Simulation summary

| compound | symmetry | case | method | remark | result |
|---|---|---|---|---|---|
| bare (0001) surface of α-Al2O3 | - | O atom (bonded to C and Ti, and to Al of the surface; one of 3 alike) of intact adsorbed Ti(OMe)4, adsorption density 0.73 nm⁻² | r²SCAN ΔSCF on r²SCAN+rVV10 geometries | its lab check passed, but had no case like this | BE(O 1s) relative to E_vac of the surface prior to adsorption (single-line experimental calibration) 537.48 eV; oxygen 1s core-electron binding energy shift (ΔCEBE) from the same level in the substrate 2.14 eV; initial-state contribution to the O 1s core-level shift relative to the substrate peak 2.01 eV; O 1s XPS shift due to final-state effects, measured from the substrate's own peak 0.13 eV |
| zircon (ZrSiO4) | - | substitutional Ru on the Zr site | r²SCAN | the spin is unsure | local magnetic moment on the Ru atom in charge state -1, within its PAW sphere 3.99 Bohr magnetons |
| a-GaZnO (Ga:Zn = 1:5) | - | O atom (bonded to 4 Zn; 3.69 Å from the defect) at an O vacancy holding one H (charge +1; as H on metal; the missing O was bonded to 1 Ga and 2 Zn; nearest metals Ga at 1.8 Å, Zn at 1.9 Å, Zn at 2.4 Å, Zn at 3.3 Å and Zn at 3.6 Å) | LAK on r²SCAN geometries | such values missed their lab check; a learned potential made the glass | nuclear quadrupole coupling constant C_Q of ¹⁷O 1.85 MHz |
| CN/D0_23-ZrAl3(110) (Al-terminated) | - | - | r²SCAN+rVV10//rev-vdW-DF2 | the same calculation in rev-vdW-DF2 missed its lab check | formation energy relative to CH4(g), NH3(g) and H2(g) 2.24 eV |
| heavily doped AlSb (F-43m) with 3.12% substitution of Sb by Te ([Te] = 5.4×10²⁰ cm⁻³) | - | regular array of uncharged dopant atoms, r2SCAN+rVV10-optimized cell of the undoped host, spin-orbit effects omitted | TASK on r²SCAN geometries | not checked against measurements | zone-folding-corrected Fermi velocity ratio vF(doped)/vF(undoped band) 0.99; band-unfolding weight on the Fermi surface 91 %; site-projected band weight on Te (Fermi surface) 4.1 %; band weight on replaced host atom (undoped, at FS) 1.8 % |
| (CH3)3CNH2* → (CH3)3CNH* + H* on Mo(110) precovered with 10.7 NH/nm² | - | slab cell with a surface area of 1.12 nm² | harmonic transition-state theory on RPBE//rev-vdW-DF2 | may be too fast, as any rise to the separated fragments isn't counted | log10(reaction probability per collision from the gas) at 300 °C, site blocking by the layer ignored -19.2 |
| silanol-terminated SiO2(101) in the α-cristobalite structure, αOH = 4.9 OH/nm² (single silanols only) | - | reaction O-VCl3* + H2O → O-VCl2(OH)* + HCl (co-reactant's ligand exchange; following O-H* + VCl4 → O-VCl3* + HCl; the grafted V is bonded to one O and one OH of the surface), in-plane supercell area 1.63 nm² | r²SCAN+rVV10 | - | d(V–O) at the TS (bond formed) 1.80 angstrom; d(H–O) at the TS (bond formed) 0.99 angstrom; d(H–Cl) at the TS (bond formed) 1.37 angstrom; transition-state interatomic distance of the O–H bond broken in the reaction, smaller of two values 1.51 angstrom; TS bond length of the longer of the two O–H bonds that are cleaved 1.63 angstrom; d(V–Cl) at the TS (bond cleaved) 3.23 angstrom |
| Ge(100)-2×1 with the dangling bond of every dimer atom saturated by one H | - | etch step (*Ge)GeCl3 → *GeCl + GeCl2(g) (GeCl2 leaving; once the site has reacted with 2 HCl), A_cell = 1.28 nm² | transition-state theory on r²SCAN+rVV10 | this method missed its lab check on barriers; the products lie above the transition state | log10 rate constant for passage through the transition state (s⁻¹, T = 25 °C) -0.4; log10 rate constant for passage through the transition state (s⁻¹, T = 250 °C) 5.6; log10 rate constant for passage through the transition state (s⁻¹, T = 600 °C) 8.7 |
| GaSb | F-43m | Fe on Ga's site at the Ga core of the 30° Shockley partial, Burgers vector 1/6⟨112⟩, line along ⟨110⟩, glide plane (111), core structure: glide set, with its core atoms paired along the line, one defect per 17.3 Å of line | r²SCAN | not checked against measurements; includes the potential of a charged line, which depends on the cell | charge transition level ε(0/-1) at the dislocation core, relative to the bulk VBM 0.13 eV |
| protonolysis reaction ReCl5 + (CH3)3CNH2 → Re((CH3)3CNH)Cl4 + HCl in the gas phase | - | - | transition-state theory with Eckart tunneling on PBE0-D3(BJ)//ωB97X-D3(BJ) (ωB97X-V for some structures) | the same calculation in ωB97M-V missed its lab check on rates; strong spin-orbit coupling is left out | log10 of the high-pressure-limit rate constant (cm³ molecule⁻¹ s⁻¹) at 100 °C -15.1; log10 of the high-pressure-limit rate constant (cm³ molecule⁻¹ s⁻¹) at 200 °C -15.1; log10 of the high-pressure-limit rate constant (cm³ molecule⁻¹ s⁻¹) at 300 °C -15.0; log10 of the high-pressure-limit rate constant (cm³ molecule⁻¹ s⁻¹) at 400 °C -15.0 |
| amorphous form of Ga2O3 | - | Ga atom (bonded to 5 O at 1.82 to 2.15 Å), quenched structure 6, no defects | LAK on r²SCAN geometries | such values missed their lab check; a learned potential made the glass | C_Q(⁷¹Ga) -21.6 MHz |
| the reaction N2O* → N2* + O* on Ru(0001) precovered with 1.3 cod per nm² | - | 1.59 nm² cell, cod: 1,5-cyclooctadiene | r²SCAN+rVV10//rev-vdW-DF2 | the same calculation in rev-vdW-DF2 missed its lab check on clean surfaces' barriers | forward activation barrier from the adsorbed reactant 0.16 eV; Ea,rev (from separately adsorbed products) 2.94 eV; TS energy vs. gas-phase reactant -1.48 eV |